Computed values

Task: estimate the r2SCAN meta-GGA result for orthorhombic As2 B4 Ta2 Zr1 (Immm).
Answer: magnetic moment 0.0 μB/atom

Q: What does r2SCAN meta-GGA give for LaNb4S8 (P63/mmc)?
A: The G is 41 GPa and the modulus of elasticity is 103 GPa.

Task: estimate the r2SCAN meta-GGA result for the rhombohedral N6 Zr5(0001) surface (R3̄m).
Answer: molecular H₂O adsorption energy (DFT, r2SCAN) -0.40 eV

Task: estimate the r2SCAN+rVV10 result for trigonal Co1 I2 Sb1 Sc2 (P3m1) (treated as non-magnetic).
Answer: formation enthalpy -0.9 eV/atom

Q: What does r2SCAN meta-GGA give for the cubic Cd1 Cu5 O12 V2(110) surface (Pn3̄)?
A: The surface formation energy is 0.8 J m-2.

Q: What does G0W0@r2SCAN (with r2SCAN's spin-orbit coupling added) give for MgAl6As4Se4 (I-42m)?
A: The theoretical lowest direct G₀W₀ quasiparticle gap including SOC is 3.00 eV and the theoretical energy difference between the lowest direct and fundamental quasiparticle gaps (G₀W₀ including spin–orbit coupling) is 0.00 eV.

Task: estimate the HSEsol result for monoclinic Ca2 La2 Ni1 O8 (P2₁/c).
Answer: theoretical bandgap energy 2.9 eV

Q: What does r2SCAN+U give for monoclinic Cu1 La1 Ni2 O12 Sr2 Te2 (P2₁)?
A: The atomic volume is 13 A^3/atom.